Calculations on PbZnS2 (lead zinc sulfide) [No. 166] (-3% biaxial strain parallel to (0001)) with AM05 yield an electron band mass of 0.18 m₀.